DFT results

At the r²SCAN level, Co₂FeMnGe₂ (Pmc2₁) (m/n superlattice, m = 1, n = 1) shows a density of 8.197 g/cm³, a mean distance to the nearest neighbour of 2.373 Å, a lattice constant a of 3.859 Å, a lattice constant b of 6.907 Å, a lattice constant c of 5.684 Å and a mean distance from Mn to its 13 nearest neighbours of 2.724 Å.